Simulation summary

wurtzite AlN (P63mc), Mg on Al's site next to Y on Al's site, charge 0, spin 1/2, about Cs symmetry, nucleus: N with 3 Al at 1.84 to 1.86 Å and 1 Mg at 1.98 Å, 3.09 Å from the atom with the most spin, mean of 2 alike; HSE06; principal ¹⁴N hyperfine value (smallest in size) -0.44 MHz; principal ¹⁴N hyperfine value (middle in size) -0.46 MHz; principal ¹⁴N hyperfine value (largest in size) 4.61 MHz; core-polarization part of the isotropic ¹⁴N hyperfine coupling -1.55 MHz
gallium nitride, pair made of substitutional Mn on the Ga site and substitutional Sc on the Ga site, charge +2, spin 1, about Cs symmetry, nucleus: N with 1 Mn at 1.80 Å and 3 Ga at 2.04 Å, 1.8 Å from the atom with the most spin, mean of 2 alike; HSE06; principal ¹⁴N hyperfine value (smallest in size) -0.55 MHz; principal ¹⁴N hyperfine value (middle in size) -0.98 MHz; principal ¹⁴N hyperfine value (largest in size) -8.20 MHz; core-polarization part of the isotropic ¹⁴N hyperfine coupling 2.27 MHz